{"formula": "BaInGe₂Se₆", "sg": "C2/c", "xc": "r²SCAN+rVV10", "nearest neighbours (Ge–Se) [Å]": 2.37, "nearest neighbours (In–Se) [Å]": 2.72, "nearest neighbours (Ba–Se) [Å]": 3.32}
{"formula": "YCo₃Si₇", "sg": "R3̄c", "xc": "DFT (r2SCAN)", "nearest neighbours (Co–Si) [Å]": 2.30, "nearest neighbours (Y–Co) [Å]": 2.94}
{"formula": "Ti₃Mo₃Ge₂Si", "sg": "P6̄2m", "xc": "DFT (r2SCAN)", "nearest neighbours (Mo–Si) [Å]": 2.45, "nearest neighbours (Mo–Ge) [Å]": 2.63, "nearest neighbours (Ti–Si) [Å]": 2.67}
{"formula": "Y₂Pd₄GaSn₃", "sg": "P4̄m2", "xc": "DFT (r2SCAN)", "nearest neighbours (Pd–Sn) [Å]": 2.56, "nearest neighbours (Pd–Ga) [Å]": 2.60, "nearest neighbours (Y–Pd) [Å]": 3.33}
{"formula": "Y₂Zn₃", "sg": "Cmcm", "xc": "DFT (r2SCAN)", "nearest neighbours (Zn–Zn) [Å]": 2.51, "nearest neighbours (Y–Zn) [Å]": 3.02}
{"formula": "Sr₂Pd₂Cu", "sg": "C2/c", "xc": "DFT (r2SCAN)", "nearest neighbours (Pd–Cu) [Å]": 2.61, "nearest neighbours (Sr–Pd) [Å]": 3.09}
{"formula": "hexagonal Laves phase NbCr₂", "xc": "DFT (r2SCAN)", "nearest neighbours (Cr–Cr) [Å]": 2.39, "nearest neighbours (Nb–Cr) [Å]": 2.85}
{"formula": "Bi-2234 (Sr₂Ca₃Bi₂Cu₄O₁₂)", "xc": "DFT (r2SCAN)", "nearest neighbours (Cu–O) [Å]": 1.88, "nearest neighbours (Bi–O) [Å]": 2.02, "nearest neighbours (Ca–O) [Å]": 2.44, "nearest neighbours (Sr–O) [Å]": 2.60}